CH3CH(CH3)OH(a) → CH3C(CH3)OH(a) + H(a) on the Ru(0001) surface with a preadsorbed oxygen density of 9.8 atoms/nm², 1.02 nm² cell / harmonic transition-state theory on optB88-vdW//rev-vdW-DF2 (remark: the same calculation in rev-vdW-DF2 missed its lab check on clean surfaces' barriers; the barrier may be too high, as the path starts above the reactants' lowest state; the barrier may be too low, as DFT didn't follow the whole path; may be too fast, as any rise to the separated fragments isn't counted) / lg(k_fwd/s⁻¹) at 200 °C -3.0 / lg(k_fwd/s⁻¹) at 300 °C -0.2 / lg(k_fwd/s⁻¹) at 400 °C 1.8 / log10(reaction probability per collision from the gas) at 300 °C, site blocking by the layer ignored -5.5